Calculated properties

formula; symmetry; method; remark; highest optical phonon frequency at Γ [1/cm]
orthorhombic SnGe2SiO8; Pmmm; rigid-ion Morse (force field); without LO-TO splitting; 978
RbSr3AsSe2; P4/mmm; vdW-DF-cx; without LO-TO splitting; 190